We ran HSE06 on a CaH2PbO2Br2(010) slab in No. 8 (5.8 Å thin film) and found that its E_vac − E_VBM is 7.10 eV.
When Ge substituting for Sb (6-fold site) in CaV3Sb4 in Fmmm (1 in 16) is calculated with GGA-PBEsol, the substitutional energy is -0.51 eV.
We ran r²SCAN on Al10Cu2Pt3 in No. 139 and found that its a is 4.117 Å and its unit cell dimension c is 29.43 Å.
We ran r2SCAN+rVV10 on a nanosheet of silicon carbide in No. 160 (1L nanosheet) and found that its conduction-band effective mass is 0.37 m_e.
When a tetragonal yttrium niobate(001) slab in No. 88 (13.6 Å thin film) is calculated with r2SCAN+D3(BJ), the electron affinity χ is 3.39 eV.
We ran LDA on CuAgMg in No. 129 and found that its D(E) averaged from about 0.4 eV below to about 0.4 eV above EF is 0.284 states/eV per atom.
When a Nb2SC MAX phase(11-20) slab (6.5 Å thin film) is calculated with r²SCAN, the surface energy is 2.07 J/m2.
When a Cu2YLaO4(11-20) slab in No. 164 (7.3 Å thin film) is calculated with HSE06, the electron affinity χ is 1.32 eV.